DFT results

a Si dangling bond (backed by three O) with added SH near the interface of nitrided SiO2 on Si(001) (5.9 Å into the a-SiO<sub>2</sub> from interface 1) was studied in DFT-HSE06 (remark: one site in one model; the site was built around H, so may be tight; a lower structure may be missing; not checked against measurements), where its passivation reaction energy (negative if exothermic) exchanging atoms with orthorhombic S8 and H2 molecules (Fermi level at mid-gap of Si) equals -0.96 eV and its ΔE<sub>rxn</sub> for passivation (H<sub>2</sub>S in, 1/2 H<sub>2</sub> out, E<sub>F</sub> at Si midgap, neg. = exothermic) equals -0.53 eV.